Computed values

Q: What does GW (G0W0 from PBEsol) give for ScInSb2S6 in R3m, No. 160 (+3% isotropic strain within the (0001) plane)?
A: The computed bandgap energy is 0.96 eV.